trigonal Mg3SeS2 in P-3m1, No. 164
functional: a calculation of effective masses (r2SCAN on HSE06's structure, without spin-orbit coupling)
distance from the electrons' edge to the other spin's: 0.00 eV
electrons' distance to the next band at their edge: 1.61 eV
holes' least distance to the next band, among the states near their edge: 0.00 eV
hole mass in the lightest direction: 0.73 mₑ
hole mass in the heaviest direction: 38.47 mₑ
distance from the holes' edge to the other spin's: 0.00 eV